At the r²SCAN+rVV10 level, the etch step (*Ge)GeCl3 → *GeCl + GeCl2(g) (GeCl2 leaving; once the site has reacted with 2 Cl2) on Ge(100)-(2×1), with one Cl on each dimer atom (1.28 nm² cell) (remark: includes the strain of a crowded layer) shows a length of the new Ge-Cl bond in the product of 2.21 Å. According to r²SCAN+rVV10, the etch step (*Ge)2(*SiH)GeH + HCl(g) → (*Ge)(*SiH)GeHCl + *GeH (HCl breaking the Ge-Ge back bond) on Si0.5Ge0.5(100)-(2×1) surface, each dimer atom capped by one H (1.22 nm² cell) (remark: one random arrangement of the alloy) has a length of the new Ge-Cl bond in the product of 2.19 Å and a length of the new Ge-H bond in the product of 1.53 Å.